DFT results

At the ωB97X-D3(BJ) level, gas-phase ligand exchange between TiH2F2 and BH3 to form TiH3F and BH2F shows a newly formed Ti–H bond distance in product 1 of 1.69 angstrom, a MBO of the newly formed Ti–H bond in product 1 of 0.97, a Hirshfeld charge of Ti in the first product of 0.62 e, a d(B–F) of the new bond in the second product of 1.32 angstrom, a Mayer's bond order for the new boron-fluorine bond in the second-listed product of 1.21 and a net charge on B in the second product from Hirshfeld population analysis of 0.26 e.

According to ωB97X-D3(BJ), gas-phase ligand exchange between TiH2Cl2 and BH3 to form TiH3Cl and BH2Cl has a newly formed Ti–H bond distance in product 1 of 1.68 angstrom, a MBO of the newly formed Ti–H bond in product 1 of 0.97 and a Hirshfeld charge of Ti in the first product of 0.52 e.